triclinic GaS₂ in P1̄, #2 (temperature: 300, bands: hse06, doping: 19) was studied in Boltzmann transport at a constant relaxation time (r²SCAN's bands fitted to HSE06's, with spin-orbit coupling), where its Seebeck coefficient at 300 K and a hole concentration of 10¹⁹ cm⁻³ in the constant relaxation time approximation equals 497 μV/K, its m*_cond (10¹⁹ holes/cm³, 300 K) equals 3.43 mₑ, its Fermi surface complexity factor at a hole concentration of 10¹⁹ cm⁻³ and 300 K equals 1.7, its (S²σ)_max for hole doping (CRTA, τ = 10 fs, T = 300 K) equals 10.7 μW/(cm K²), its best-axis power factor S²σ at optimal hole doping at 300 K for a relaxation time of 10 fs equals 23.1 μW/(cm K²) and its best-to-worst-axis S²σ ratio at 300 K, at the hole concentration that maximizes the best-axis S²σ equals 49.5.